crystal  space group  functional  result
Hf2FeCoPt2Al2  P-4m2, No. 115  DFT-r2SCAN  hafnium 5d density of states at the Fermi energy per eV per hafnium atom 0.34; iron 3d density of states at the Fermi energy per eV per iron atom 0.58; cobalt 3d density of states at the Fermi energy per eV per cobalt atom 0.14; platinum 5d density of states at the Fermi energy per eV per platinum atom 0.18; aluminum 3p density of states at the Fermi energy per eV per aluminum atom 0.17
C14H12N4O5  P-1  r2SCAN+rVV10  average Bader charge of C 0.20 e; average Bader charge of H 0.12 e; average Bader charge of O -0.64 e; average Bader charge of N -0.26 e